DFT results

[PBEsol] B2 CoFe in Pm-3m, +2.4% biaxial strain in the (110) plane: density of states N(E) averaged over approximately EF ± 0.2 eV = 0.775 states/eV per atom, average Fermi velocity = 3.710 10⁵ m/s, spin polarisation near the Fermi level = -60.03 %, maximum atom-resolved spin moment = 2.799 Bohr magnetons, strain energy Es = 16.19 meV per atom, average in-plane stress (tensile positive) = 9.200 GPa [expt.: unstrained CoFe (Pm-3m): ordered moment 2.9 μB (for Fe, ordered alloy, neutron diffraction and magnetometer)]
[LDA] AlCu in P6/mmm, +2.4% uniaxial strain along [1-100]: density of states N(E) averaged over approximately EF ± 0.2 eV = 0.292 states/eV per atom, axial stress under uniaxial loading (tensile positive) = 3.777 GPa
[SCAN] HfCr5Ga2 in P-4m2: density of states N(E) averaged over approximately EF ± 0.2 eV = 0.753 states/eV per atom
[HSE06] ZrNi2P2 in I4/mmm, no. 139, under biaxial strain of +1% in the (100) plane: density of states N(E) averaged over approximately EF ± 0.2 eV = 0.186 states/eV per atom, strain energy Es = 2.879 meV per atom, average in-plane stress (tensile positive) = 3.594 GPa